{"formula": "bare Mo(110)", "case": "surface Mo atom (bonded to H and 10 Mo; level with the adsorbate-free surface's top heavy atom; one of 3 alike) beside the adsorbed product of the step OMe* → H2C=O* + H* (earlier: OMe is adsorbed alone), coverage 0.89 per nm²", "xc": "r²SCAN ΔSCF on r²SCAN+rVV10 geometries", "remark": "the product may have lower forms", "Mo 3d5/2 core-electron binding energy (CEBE) from EF on a scale anchored to one measured line [eV]": 227.73, "Mo 3d5/2 relative binding energy (substrate line set to zero) [eV]": -0.17, "initial-state contribution to the Mo 3d5/2 core-level shift relative to the substrate peak [eV]": -0.03, "final-state component of the Mo 3d5/2 CLS (referenced to the substrate line) [eV]": -0.14}